Task: estimate the dielectric-dependent r2SCAN hybrid on r2SCAN geometries result for the Shockley partial with its Burgers vector at 30° to the dislocation line in cubic zinc telluride (F4̄3m) (b = 1/6⟨112⟩, line direction ⟨110⟩, slip plane (111), lowest-energy core found, periodic dislocation dipole, core separation 21 Å) (remark: not checked against measurements).
Answer: total energy per unit length of dislocation line, E_core + E_el + E_SF, Te/Zn core average 0.288 eV/Å